First-principles data

## reaction Rh(acac)(CO)2* → Rh(acac)(CO)* + CO* on Rh(111) precovered with 5.1 H per nm², 1.57 nm² cell, acac: acetylacetonate
optB88-vdW//rev-vdW-DF2 results
remark: the same calculation in rev-vdW-DF2 missed its lab check on clean surfaces' barriers
activation barrier relative to the adsorbed reactant: 0.29 eV
transition-state energy referenced to the vapor-phase reactant: -2.92 eV
ΔEa,app (covered − clean), with gas-phase reference states: 0.10 eV

## a-InGaZnO4 (cooling rate 270 K/ps), O atom (bonded to 2 In and 1 Ga at 1.84 to 2.11 Å), defect-free, melt-quenched sample 7
HSE06 on r2SCAN geometries results
remark: such values missed their lab check; a learned potential made the glass
¹⁷O QCC (C_Q): 6.29 MHz